DFT results

- Hf4NaP5 in No. 12: r2SCAN density 7.97 g/cm³, energy above competing phases 18 meV/atom, cohesive energy 5.58 eV/atom, states at Fermi level 0.30 per eV per atom
- In2Ti5N4 in R-3m: r2SCAN density 6.38 g/cm³, energy above competing phases 53 meV/atom, cohesive energy 5.76 eV/atom, states at Fermi level 0.44 per eV per atom
- HfO2: monoclinic HfO2 with 2 N and 1 Si added, and 1 Hf and 1 O removed, structure 8faf3f: our DFT code (PBEsol) energy from the start -0.87 eV
- PaPd3Se4 in No. 131, (001) slab: r²SCAN+rVV10 surface energy 0.64 J/m2
- MgTiF6 in R-3: r2SCAN volume 13.2 Å³/atom
- Si: silicon with 1 As, 1 F and 2 H added, and 2 Si removed, structure 05b5b6: our DFT code (PBEsol) energy from the start -1.75 eV
- AlSb: HSE06 calculated least direct gap 2.32 eV [measured: smallest direct gap = 2.2 eV (zincblende, 300 K)]
- TiZr2HgS6 in No. 164: r2SCAN magnetic moment 0.00 μB/atom
- Pt3In/Re/Pd(111) under +1.2% strain at 150 °C: VASP (RPBE) d-band centre -2.56 eV, lowest exchange energy with the second layer 0.41 eV, CO adsorption energy -0.872 eV, M-CO stretch of atop CO 436 cm⁻¹, C-O stretch of atop CO 2048 cm⁻¹
- TlSc2InS4 in P-6m2: r²SCAN+rVV10 formation energy -1.55 eV/atom
- Na3AsS4 in P-421c: r2SCAN calculated least direct gap 1.95 eV
- O center in Al20Ga26In2N48 at +1.5% lattice strain: HSE (32% exact exchange) with Kumagai-Oba charge correction (+/−) depth -0.131 eV, optical ionisation energy 0.904 eV
- Re2LuBC in No. 63: the learned potential PET-MAD, at its own relaxed structure and not DFT's volume in a learned potential, at its own relaxed structure 12.88 Å³ per atom, formation energy in a learned potential, at its own relaxed structures -0.502 eV per atom, energy above rivals in a learned potential, at its own relaxed structures -35 meV per atom
- PaSbO4 in No. 15: r2SCAN magnetic moment 0.00 μB/atom
- alpha-PtO2 in No. 164: r²SCAN+rVV10 density 11.10 g/cm³, energy above competing phases 69 meV/atom, cohesive energy 4.54 eV/atom [measured: density = 10.2 g/cm³]
- ordered Sr0.5Ca0.5Ni2 in No. 166: r2SCAN (remark: the magnetic order is undecided) largest atomic moment 0.25 μB, magnetisation 0.08 T, size of the spin polarisation at Fermi level 25 %, lead of parallel spins over the best other order 2 meV per magnetic atom